| Formula | Symmetry | Functional | Formation energy from the elements [eV/atom] |
|---|---|---|---|
| Zr2HgAl intermetallic | P4/mmm, #123 | r2SCAN | -0.39 |